1. LiMgSb (space group P63mc): PBEsol lowest optical phonon frequency at Γ (imaginary shown as negative) 59.26 cm^-1, average high-frequency dielectric constant 10.88, directionally averaged long-wavelength refractive index 3.299